Simulation summary

compound & symmetry & system & method & remark & result \\
\hline
Zn3InGaO6 & R3m & (11-23) surface & DFT (r2SCAN) & - & surface energy 1.39 J m-2 \\
ZrTa2C2 & Immm, no. 71 & - & r2SCAN+rVV10 & - & net magnetization 0.00 μ_B/atom \\
Ca2Pt2Si & C2/c & - & r2SCAN+rVV10 & - & volume per atom 20.4 Å³ per atom \\
γ-Ni31Si12 & - & interstitial Ni (Ni_{i}) & DFT (r2SCAN) & with the framework broken & binding energy of an extra nickel atom to the host lattice -0.16 eV \\
(11-20) CdAlSbSe surface & R3m, no. 160 & - & DFT (r2SCAN) & - & ionisation energy 5.36 eV \\
(01-18) HfNb2C2 surface & R-3m, no. 166 & - & DFT (r2SCAN) & - & surface energy 2.42 J m-2 \\
Ba6ThO8 & Fm-3m, no. 225 & - & DFT (r2SCAN) & - & volume per atom 22.1 Å³ per atom \\
(110) LiAcN surface & P4/nmm, no. 129 & - & DFT (r2SCAN) & - & r2SCAN molecular adsorption energy of CH4 -0.12 eV \\
X2-YSO & - & B-on-Si substitution (B_{Si}) & the study of a defect (r2SCAN, along one configuration coordinate) & - & full width at half-maximum (FWHM) of the defect-related PL band at room temperature 0.82 eV; total Huang-Rhys (HR) factor of the defect centre 19.3 \\
(11-22) SmPt4Al6 surface & P-6m2, no. 187 & - & DFT (r2SCAN) & - & surface energy 1.59 J m-2 \\
Rh2FeSn & Fm-3m & (221) surface & DFT (r2SCAN) & - & surface energy 1.59 J m-2 \\
(10-10) Zr2GeN surface & P6_3/mmc, no. 194 & - & the study of adsorption in HSE06 (starting from r2SCAN's structures) & - & HSE06-calculated hydrogen adsorption energy ΔE_H -0.22 eV \\
CaNb3O6 & Immm & ion: Cu, by: interstitial, directions: 1 & r2SCAN (on a learned potential's structures, which DFT didn't relax again where its forces were small, with any size correction from that potential's own relaxations) & - & E_m (Cu_i, lowest-barrier path) 2.829 eV \\
CsBiO2 & C2/c, no. 15 & - & hybrid DFT (HSE06) & - & volume per atom 25.3 Å³ per atom \\
alpha-copper gallium oxide & - & - & RPA on RPBE's orbitals, for r2SCAN+rVV10's lowest face & - & surface energy in the random phase approximation 0.91 J m-2 \\
(11-1) monoclinic hafnium molybdate surface & C2/c, no. 15 & - & DFT (r2SCAN) & - & surface energy 0.62 J m-2 \\
(111) Pd13Hg3 surface & Amm2, no. 38 & - & DFT (r2SCAN) & - & r2SCAN-calculated hydrogen adsorption energy ΔE_H -0.72 eV; r2SCAN-calculated oxygen adsorption energy ΔE_O 1.03 eV; difference in adsorption energies (H minus O) at the r²SCAN level -1.75 eV \\
Ag16Ga16Te7SeS24 & C2 & - & r2SCANh & - & net magnetization 0.00 μ_B/atom \\
(103) Nd5Ir2Pb surface & I4/mcm, no. 140 & - & DFT (r2SCAN) & - & surface energy 0.95 J m-2 \\
Sr3Bi5 & Fdd2 & (010) surface & RPBE & - & adsorption energy of intact CO2 (RPBE) -0.35 eV \\
Lu8Bi7TeO32 & C2, no. 5 & - & hybrid DFT (HSE06) & - & formation energy -1.99 eV/atom \\
(331) TiV2O4 surface & Fd-3m, no. 227 & on: anion & r2SCAN+U & - & H adsorption energy at an anion site -0.22 eV \\
Mn3GeC & Pm-3m, no. 221 & - & DFT (r2SCAN) & - & formation energy -0.10 eV/atom \\
Mg2ZnAs2 & P3m1, no. 156 & - & r2SCAN+rVV10 & - & net magnetization 0.00 μ_B/atom \\